First-principles data

Calculations on tetragonal Hg<sub>2</sub>SeTe [P-4m2] with PBE (remark: without LO-TO splitting) yield a top optical phonon of 137 cm-1.
With PBE, we obtain for monoclinic InGaPAs [Cm] a volume of 25.4 Å³/atom.
Calculations on tetragonal Co<sub>3</sub>Pt<sub>2</sub>Ni<sub>3</sub> [P4mm] with EAM (force field) yield an elastic constant C44 of 93.93 GPa.
With PET-MAD-S 1.6 (machine-learned potential), we obtain for orthorhombic Ti<sub>4</sub>AgCu<sub>3</sub> [Amm2] ((001) plane strained biaxially by +2%) a volume of 15.1 Å³/atom.